Computed values

compound; space group; system; theory; remark; result
intermetallic PrNi₅; No. 191; +2.4% biaxial strain in the (0001) plane; PBEsol+SOC; doubtful: the cells may differ in a second way, such as a distortion that only some of them made, so their differences needn't come from the stated change; density of states N(E) averaged over approximately EF ± 0.2 eV 2.403 states/eV per atom
ordered K₀.₅Li₀.₅NbS₃; No. 146; +2% biaxial strain in the (10-10) plane; MACE-MPA-0 (machine-learned potential); -; "elastic strain energy 2.847 meV/atom; mean in-plane stress σ∥ (positive = tensile) 0.843 GPa"
monochlorogermane (GeH₃Cl); No. 36; at 2 GPa; HSE06+D3; -; average volume per atom 14.1 Å³ per atom
Mo₂TaS₂Se₄; No. 156; -; r2SCAN+D3(BJ); -; "cell length a 3.310 Å; unit-cell edge length c 19.57 Å; density 6.734 g/cm^3; mean nearest-neighbour (NN) spacing 2.505 Å"